With r²SCAN ΔSCF, we obtain for C<sub>O</sub> in MgO (space group Fm-3m) (charge +4, atom: O with 1 C at 1.47 Å and 6 Mg at 2.15 to 2.46 Å, 1.5 Å from the defect) (remark: such values missed their lab check) an O 1s core-level shift relative to the perfect crystal of 3.75 eV, an initial-state contribution to the O 1s core-level shift relative to the perfect crystal of 4.03 eV and a final-state contribution to the O 1s core-level shift relative to the perfect crystal of -0.28 eV.
Calculations on an O atom (neighbours Ga at 1.91 Å (which has 5 O), Zn at 2.08 Å (4 O), Zn at 2.09 Å (4 O), In at 2.21 Å (6 O); 2.25 Å from the defect) at an O vacancy (charge +2; the missing O was bonded to 1 In, 1 Ga and 2 Zn; nearest metals Zn at 1.7 Å, In at 2.3 Å, Ga at 2.5 Å, Zn at 3.1 Å and Zn at 3.3 Å) in amorphous In-Ga-Zn-O (In:Ga:Zn = 1:1:2) with HSE06 ΔSCF on r²SCAN geometries (remark: not checked against measurements; a learned potential made the glass; includes a lasting rearrangement of the glass; without the cell's charged background, about 0.2 eV higher per unit of positive charge) yield an O 1s core-level binding energy shift relative to the O average in the defect-free film of 0.24 eV.